Simulation summary

Crystal & Case & Theory & Remark & Shortest bond from adsorbate Co to surface Pt [Å] & Shortest bond from adsorbate C to surface Pt [Å] & Largest change in Co–C bond distance upon adsorption [Å] & Largest change in C-C bond length on adsorption [Å] & Largest change in C–H bond distance upon adsorption [Å] \\
\hline
CoCp2 adsorbed on bare Pt(111) & non-dissociative adsorption, θ = 0.94 nm⁻² & r2SCAN+rVV10 & partly dissociated, with a bond stretched by over 18% & 2.41 & 2.07 & 1.467 & 0.091 & 0.019 \\